Calculated properties

aqueous conversion of [In(C5H7O2)2(H2O)2]⁺ (octahedral, singlet, ligand bound by 4 carbonyl O) to [In(C5H7O2)2(H2O)3]⁺ (capped trigonal prismatic, singlet, ligand bound by 4 carbonyl O), balanced by liquid water; ligand, in any protonation state: acetylacetonate
functional: PBE0-D3(BJ)/SMD//B3LYP-D4 with no outer waters
remark: not checked against measurements
standard Gibbs energy change at 25 °C: 25.4 kJ/mol

luzonite Ga0.75Al0.25As, substitutional beryllium on the aluminum site (Be_Al), chemically ordered alloy, growth conditions giving the lowest formation energy, Δμ(Be) = -0.1 eV, Δμ(Al) = -0.94 eV with respect to elemental Be and Al
functional: r²SCAN with HSE06 band edges + a hydrogenic model with r²SCAN's band mass
remark: not checked against measurements
formation energy with Fermi level at valence band top (charge 0): 0.58 eV

(110) CuBr surface, reaction Cu* + TMEDA(g) → Cu(TMEDA)* (TMEDA = tetramethylethylenediamine) at a top Cu atom (originally bonded to 3 Br), 1.78 nm² surface cell
functional: rev-vdW-DF2//r²SCAN+rVV10
remark: not checked against measurements; the whole slab distorted, so it may not be the real surface
reaction energy of the ligand's uptake: -1.20 eV

In-Ga-Zn oxide (amorphous, 2:1:3 metal atomic ratio), Zn atom (bonded to 5 O; 3.49 Å from the defect) at interstitial H (charge +1; as a hydroxyl; nearest metals In at 2.5 Å, Zn at 2.6 Å, In at 2.6 Å, Zn at 2.7 Å and Zn at 2.8 Å)
functional: r2SCAN
remark: not checked against measurements; a learned potential made the glass; without the cell's charged background, about 0.2 eV higher per unit of positive charge; with the core hole its sign may differ
initial-state Zn 1s binding-energy shift (relative to its element's mean in the defect-free film): -0.10 eV
initial-state Zn 1s binding-energy shift (relative to the same atom without the defect): 0.12 eV

reaction Pt(MeCp)(CH3)3(g) + CH3CH2OH(g) → Pt(s) + cyclo[C(CH2)CHCHCHCH](g) + CH3CHO(g) + 3 CH4(g)
functional: optB88-vdW//rev-vdW-DF2
remark: this method missed its lab check, putting depositions too far uphill
electronic reaction energy: -1.14 eV
reaction free energy with each gas at 1 bar (200 °C): -3.26 eV
reaction free energy with each gas at 1 bar (300 °C): -3.64 eV
reaction free energy with each gas at 1 bar (400 °C): -4.02 eV

hydroxylated wurtzite ZnO(0001) with 5.6×10¹⁴ cm⁻² bridging OH groups, reaction O-SnBr3* + H2O → O-SnBr2(OH)* + HBr (co-reactant's ligand exchange; following O-H* + SnBr4 → O-SnBr3* + HBr; the grafted Sn is bonded to one O and one OH of the surface), 1.08 nm² surface cell
functional: ωB97M-V//r²SCAN+rVV10
remark: r2SCAN+rVV10 missed its lab check on barriers; a lower path may exist; other bonds change too; the barrier may be largely the molecule's release from another site; the polar slab has an unscreened field; the products lie above the transition state; the reference surface relaxed to a lower form; the saddle covers only part of the step; the saddle may be that of another motion
activation barrier (from the adsorbed state): 1.10 eV
transition-state energy (relative to the separated reactants): -0.24 eV
overall barrier (largest rise from any state to a later one, desorption included): 1.94 eV

bare MgO(100), recoil ejection of O from the surface, kick 50° from the outward normal at a random open azimuth to the O atom, which has 5 O-Mg bonds to the surface and is outermost, 1.41 nm² cell at 0 K, one trajectory after a recoil of 13.41 eV
functional: r²SCAN molecular dynamics
force pulling the O back (at 55.8 fs): 0.77 eV/Å
force pulling the O back (at 67.3 fs): 0.36 eV/Å

amorphous SiO2 with an orthorhombic Hf0.5Zr0.5O2(100) overlayer, O atom (bonded to 1 Zr at 2.05 Å, 2 Hf at 2.08 to 2.20 Å and 1 La at 2.73 Å; bonded to the added La; 2.8 Å into the orthorhombic Hf0.5Zr0.5O2 from the interface) at an O vacancy with 2 La in place of Zr and Hf beside it (charge 0; 0.8 Å into the orthorhombic Hf0.5Zr0.5O2 from the interface) in a stack
functional: HSE06
remark: one small model of the interface; the alloy is an ordered stand-in
intrinsic-atomic-orbital (IAO) charge of O (ground state): -0.75 e

protolytic elimination of CH4 from Al(CH3)2Cl + HBr to form Al(CH3)BrCl in the gas phase
functional: transition-state theory with Eckart tunneling on ωB97M-V//ωB97X-D3(BJ)
remark: this method missed its lab check on rates
log10 of the reaction probability per collision (100 °C, high-pressure limit): -5.6
log10 of the reaction probability per collision (200 °C, high-pressure limit): -5.3
log10 of the reaction probability per collision (300 °C, high-pressure limit): -5.0
log10 of the reaction probability per collision (400 °C, high-pressure limit): -4.8

complex of one nitrogen vacancy and 2 hydrogen atoms near the interface of SiO2 on the polar surfaces of GaN, depth 1.3 Å in the GaN, Ga-polar (0001) face against SiO2, interface 1
functional: HSE06
remark: one site in one model; one charge is only metastable; the defect moves or rebonds away from this site; includes a wider rearrangement of the stack; its depth differs with its charge; this method missed its lab check
transition level above valence band of GaN (+1/0): 4.09 eV

In-Ga-Zn oxide (amorphous, 2:3:1 metal atomic ratio), Ga atom (bonded to 4 O at 1.81 to 1.89 Å) (the 2nd highest in coupling of 3 such), defect-free, melt-quenched sample 4
functional: r2SCAN
remark: such values missed their lab check; a learned potential made the glass
quadrupole coupling C_Q of ⁷¹Ga: -18.4 MHz
field-gradient asymmetry η: 0.75

paraguanajuatite (Bi2Se3), substitutional silicon on the selenium site (Si_Se), at the 6c position, 3 × Bi at ⟨d⟩ = 2.85 Å
functional: HSE06
distance from the Si atom to its nearest neighbour, Se (charge +4): 2.35 Å
displacement of the Si atom from the lattice site (charge +4): 2.19 Å
distance from the Si atom to its nearest neighbour, Se (charge 0): 2.36 Å
displacement of the Si atom from the lattice site (charge 0): 0.44 Å

rock salt AlN with Li on 8.33% of the cation sites and P on 8.33% of the cation sites, stress-free, one quasi-random Al40Li4P4N48 cell
functional: PBEsol
remark: not checked against measurements
lattice constant a: 4.032 Å

gaseous SiF3(SMe), name: trifluoro(methanethiolato)silane
functional: binary-encounter-Bethe (BEB) theory on G0W0 levels//ωB97X-D3(BJ)
remark: not checked against measurements
total electron-impact ionization cross section at 100 eV: 11.7 Å²
total electron-impact ionization cross section at 200 eV: 9.90 Å²
total electron-impact ionization cross section at 500 eV: 6.13 Å²
total electron-impact ionization cross section at 1000 eV: 3.80 Å²

transition state of the gas-phase reaction Ru(C2H5)Cp(CO)2 + Si(OH)(OSiH3)3 → Ru(OSi(OSiH3)3)Cp(CO)2 + C2H6, singlet path, step 2 of 2; second reactant: a molecular model of a lone silanol; surface modeled: silica
functional: ωB97X-D3(BJ)
Ru-C distance (bond that the reaction breaks): 2.88 Å
Ru-C Mayer bond order (bond that the reaction breaks): 0.21
H-O distance (bond that the reaction breaks): 2.27 Å
H-O Mayer bond order (bond that the reaction breaks): 0.00
Ru-O distance (bond that the reaction forms): 2.74 Å
Ru-O Mayer bond order (bond that the reaction forms): 0.12

InAs(110) (clean surface), etch step PF3(g) → F (on 1 In) + PF2 (on 1 As) (PF3 breaking its P-F bond), 1.57 nm² surface cell
functional: r²SCAN+rVV10
zero-point correction to the adsorption energy before reaction: 0.03 eV
zero-point correction to the reaction energy (from the separated reactants to the product): -0.01 eV

BN (F-43m), Mg on B's site, charge +1, spin 1, about C3v symmetry, nucleus: B with 4 N at 1.55 to 1.57 Å, 2.76 Å from the atom with the most spin, mean of 6 alike
functional: HSE06
remark: probably depends on the cell's size; in a test radical the isotropic part was over 25% off the all-electron value
principal ¹¹B hyperfine value (smallest in size): -1.61 MHz
principal ¹¹B hyperfine value (middle in size): -2.19 MHz
principal ¹¹B hyperfine value (largest in size): -2.40 MHz
core-polarization part of the isotropic ¹¹B hyperfine coupling: 0.18 MHz

amorphous In-Zn oxide (In:Zn = 1:5), Zn atom (with a share of the trapped electrons; neighbours O at 1.95 and 1.97 Å; nearest metal Zn at 2.36 Å; 2.09 Å from the defect) at an O vacancy (charge 0; the missing O was bonded to 1 In and 3 Zn; nearest metals Zn at 1.6 Å, Zn at 2.1 Å, Zn at 2.3 Å, In at 2.6 Å and Zn at 3.3 Å)
functional: r2SCAN
remark: not checked against measurements; a learned potential made the glass; with the core hole its sign may differ
initial-state Zn 1s binding-energy shift (relative to its element's mean in the defect-free film): 1.18 eV
initial-state Zn 1s binding-energy shift (relative to the same atom without the defect): 0.67 eV

m-HfO2, substitutional silicon on the hafnium site complexed with substitutional tantalum on the hafnium site (Si_Hf–Ta_Hf), in the q = -1 charge state
functional: r2SCAN
remark: such values missed their lab check, which had only other elements
initial-state Hf 4f binding-energy shift from the perfect crystal (one atom 4.1 Å from the defect's centre): -0.43 eV
initial-state Hf 4f binding-energy shift from the perfect crystal (one atom 4.8 Å from the defect's centre): -0.08 eV
initial-state Hf 4f binding-energy shift from the perfect crystal (one atom 5.0 Å from the defect's centre): -0.35 eV
initial-state Hf 4f binding-energy shift from the perfect crystal (one atom 5.2 Å from the defect's centre): -0.07 eV

perovskite SrHfO3:Zn,Ta (1 Zn_Hf + 2 Ta_Hf per 8 f.u.), lowest-energy arrangement found, stress-free relaxation, SG P-1, pseudocubic axes chosen so a ≤ b ≤ c, single domain at 0 K with strain fixed
functional: r²SCAN+rVV10 with PBEsol's Born charges and ε∞
remark: not checked against measurements
permittivity between fields of ±1 MV/cm (along b): 32.9
polarization induced by 1 MV/cm (along b): 2.82 μC/cm²
energy density stored at 1 MV/cm (along b): 1.40 J/cm³

Si(100)-2×1 with the dangling bond of every dimer atom saturated by one Cl, etch step (*Si)2(*SiCl)SiCl + H2O(g) + H2O(g) → (*Si)2(*SiCl)Si(OH) + HCl(g) + H2O(g) (H2O replacing Cl, with a second H2O as the proton's relay), 1.18 nm² surface cell
functional: RPBE//r²SCAN+rVV10
remark: r2SCAN+rVV10 missed its lab check on barriers
activation barrier (from the start of the path): 0.50 eV

ordered Hf0.5Zr0.5O2 (Pc), substitutional tungsten on the hafnium site (W_Hf), polar orthorhombic phase, Hf and Zr in alternate (001) planes, charge +1, spin 1/2, about C1 symmetry, nucleus: W with 7 O at 1.93 to 2.21 Å, part of the defect and with the most spin
functional: HSE06
net spin on the atom (in its Voronoi cell): 0.754 electrons
net s spin on the atom (in its PAW sphere): 0.041 electrons
net p spin on the atom (in its PAW sphere): 0.003 electrons
net d spin on the atom (in its PAW sphere): 0.739 electrons

silanol-terminated SiO2 (α-cristobalite, (101) face) with 4.9 single ≡Si–OH sites per nm², C atom (in CHFeO2; bonded to H and 2 O) of the adsorbed product of the step O-Fe(C5H5)* + HCOOH → O-Fe(O2CH)* + CpH (earlier: FeCp2 binds at O-H and loses Cp as CpH), surface concentration Γ = 0.61 nm⁻²
functional: r²SCAN+rVV10
remark: the product may have lower forms
bond length C-H: 1.10 Å
bond length C-O: 1.26 Å
height above the adsorbate-free surface's top heavy atom: 2.6 Å

interstitial O near the interface of HfO2/SiO2 on Si0.5Ge0.5(001) strained to Si, 0.1 Å into the amorphous SiO2 from interface 1, the upper (001) face of Si0.5Ge0.5 against SiO2, bonded to 2 Si at charge 0, bonded to 2 Si at charge -2
functional: HSE06
remark: one site in one model; one charge is only metastable; the defect moves or rebonds away from this site; not converged with the cell's size; this method missed its lab check; includes rebonding
mass-weighted displacement ΔQ between the charge states (0/-2): 20.0 amu^½ Å

In-Ga-Zn oxide (amorphous, 1:1:4 metal atomic ratio), O atom (bonded to 2 In and 2 Zn; 3.14 Å from the defect) at interstitial H (charge -1; as H on metal; nearest metals Zn at 1.6 Å, Zn at 1.7 Å, In at 2.9 Å, In at 2.9 Å and Zn at 3.0 Å)
functional: HSE06 on r²SCAN geometries
remark: such values missed their lab check; a learned potential made the glass; usually not the lowest form at this charge
quadrupole coupling C_Q of ¹⁷O: 3.71 MHz

alpha-quartz GeO2, substitutional yttrium on the germanium site complexed with the oxygen vacancy (Y_Ge–V_O), charge 0, spin 1/2, about C1 symmetry, nucleus: O with 2 Ge at 1.72 to 1.76 Å, 5.28 Å from the atom with the most spin
functional: DD-PBE0 on HSE06 geometries
remark: this charge is never the stable one
isotropic ¹⁷O hyperfine coupling a: -2.34 MHz
axial ¹⁷O hyperfine coupling b (A∥ = a + 2b): -0.85 MHz
quadrupole coupling eQVzz/h of ¹⁷O: -7.85 MHz
net spin on the atom (in its Voronoi cell): 0.004 electrons

third intermediate in the aqueous cleavage of the Si-O bond of Si(OH)3-OSi(CH3)3 (a cluster model of a silylated oxide or low-k film) by HF with H3O⁺, 3 further explicit waters, etchant at 1 mol/L, its parts already together, associative path; at this point: adduct
functional: B3LYP-D4/C-PCM
Si-O distance (bond to the leaving group): 1.871 Å
Si-F distance (new bond): 1.700 Å
angle between the new bond and the bond to the leaving group: 178 degrees

Ga1 P1, substitutional selenium on the phosphorus site (Se_P)
functional: r²SCAN with HSE06 band edges + a hydrogenic model with r²SCAN's band mass
remark: this method missed its lab check
transition level above valence band (+1/0): 2.23 eV
transition level below conduction band (+1/0): 0.03 eV
observed: Ga1 P1 (zincblende, F-43m): defect level below the conduction band 0.105 eV (for Se, donor, P site), defect level below the conduction band 0.102 eV (for Se, donor)

amorphous gallium-zinc oxide (1:2 Ga:Zn), 11 O atoms (those within 4 Å of the defect) at an O vacancy (charge +2; the missing O was bonded to 1 Ga and 3 Zn; nearest metals Ga at 2.1 Å, Zn at 2.4 Å, Zn at 2.4 Å, Zn at 2.6 Å and Zn at 3.3 Å)
functional: r2SCAN
remark: not checked against measurements; a learned potential made the glass; includes a lasting rearrangement of the glass; without the cell's charged background, about 0.2 eV higher per unit of positive charge
mean initial-state O 1s binding-energy shift (relative to the same atoms without the defect): -0.02 eV

bare GaAs(110), C atom (bonded to H, 2 C and Pt) of intact adsorbed Pt(MeCp)Me3, coverage 0.74 per nm²
functional: PBEsol ΔSCF on r²SCAN+rVV10 geometries
remark: not checked against measurements; partly dissociated, with a bond stretched by over 18%
core-level C 1s binding-energy shift (relative to C bonded to H, 2 C and Pt in gaseous Pt(MeCp)Me3, 1.42, 1.43 and 2.33 Å from its heavy neighbours): -1.14 eV

decomposition of surface-bound IrCl3 to surface-bound IrCl2 and Cl on Si-terminated IrSi(011) (b < a < c) bearing an H precoverage of 12.7 per nm², surface cell area 1.57 nm²
functional: harmonic transition-state theory on r²SCAN+rVV10//rev-vdW-DF2
remark: the same calculation in rev-vdW-DF2 missed its lab check on clean surfaces' barriers; the barrier may be too high, as the path starts above the reactants' lowest state; no saddle, and the path may rise further; may be too fast, as any rise to the separated fragments isn't counted
log10 of the reaction probability per collision from the gas (300 °C, if the layer doesn't block it): 0.0

4H-SiC(0001), with one OH on each top Si atom, band of the rock of CH3 bonded to N (the higher in wavenumber of 2 such; 3 modes per cell) at the reacting site after the step O-H* + Hf(NMe2)4 → O-Hf(NMe2)3* + HNMe2, 1.0 nm² cell
functional: rev-vdW-DF2
remark: not checked against measurements; an idealized termination; the product may have lower forms
infrared intensity (per cell, field normal to the surface): 48 km/mol